First-principles data

r2SCAN + SOC run on ordered InTe0.5S2.5 (space group P1, No. 1), valence-band holes finished: thermoelectric power at 900 K and a carrier density of 1e+18 cm⁻³ = 802 μV/K, thermoelectric power at 900 K and a carrier density of 1e+19 cm⁻³ = 604 μV/K, thermoelectric power at 900 K and a carrier density of 1e+20 cm⁻³ = 405 μV/K, thermoelectric power at 900 K and a carrier density of 1e+21 cm⁻³ = 206 μV/K
r²SCAN run on hafnium(IV) sulfide (space group P21/m, No. 11) finished: one-dimensional r.m.s. amplitude of vibration of hafnium atoms at 0 K = 0.032 Å, one-dimensional r.m.s. amplitude of vibration of sulfur atoms at 0 K = 0.048 Å
r²SCAN run on BaSO4 (space group Pnma) finished: convex hull distance ΔE_hull = 0.0 meV per atom, cohesive energy = 5.18 eV per atom, density ρ = 4.45 g cm⁻³; vs observed: cohesive energy = 2929 kJ/mol, or 5.06 eV per atom (298.15 K, enthalpy of atomisation at 298 K), density = 4.51 g/cm³ (barite)
r²SCAN run on NbCu3Te2S2 (space group Cmm2, No. 35) finished: Cu rms displacement from equilibrium along a, ⟨u_a²⟩^(1/2), at 298 K = 0.113 Å, √⟨u_b²⟩ of Cu at 298 K = 0.121 Å, rms displacement of Cu along c at 298 K = 0.118 Å, Nb rms displacement from equilibrium along a, ⟨u_a²⟩^(1/2), at 298 K = 0.076 Å, √⟨u_b²⟩ of Nb at 298 K = 0.082 Å, rms displacement of Nb along c at 298 K = 0.082 Å
r²SCAN run on Lu2Ba2O5 (space group Ima2, No. 46) finished: averaged Ba self-IFC = 105 N/m, averaged Lu self-IFC = 292 N/m, averaged O self-IFC = 139 N/m
r2SCAN+U run on rubidium iron tetrafluoride (space group P4/mbm, No. 127) (remark: has imaginary modes) finished: softest phonon mode frequency (negative if unstable) = -50 cm-1, highest lattice vibrational frequency = 631 cm-1, highest longitudinal-optic mode frequency at the Brillouin zone centre = 613 cm-1
r²SCAN run on InAsO3 (space group R3m, No. 160) finished: ε(0) = 7.2
r²SCAN run on BiMg2IrO8 (space group Cmmm) finished: Bi rms displacement from equilibrium along a, ⟨u_a²⟩^(1/2), at 298 K = 0.062 Å, √⟨u_b²⟩ of Bi at 298 K = 0.087 Å, rms displacement of Bi along c at 298 K = 0.056 Å, Mg rms displacement from equilibrium along a, ⟨u_a²⟩^(1/2), at 298 K = 0.083 Å, √⟨u_b²⟩ of Mg at 298 K = 0.075 Å, rms displacement of Mg along c at 298 K = 0.071 Å